According to r2SCAN+rVV10, SnS2 (P-3m1) (1T polytype, pulled in tension in the [2-1-10] direction, other stresses relaxed) has a length of the most stretched Sn–S bond at 0% tensile strain of 2.572 Å, a length of the most stretched Sn–S bond at 1% tensile strain of 2.581 Å, a length of the most stretched Sn–S bond at 2.5% tensile strain of 2.595 Å, a length of the most stretched Sn–S bond at 5% tensile strain of 2.620 Å, a length of the most stretched Sn–S bond at 7.5% tensile strain of 2.645 Å and a length of the most stretched Sn–S bond at 10% tensile strain of 2.673 Å.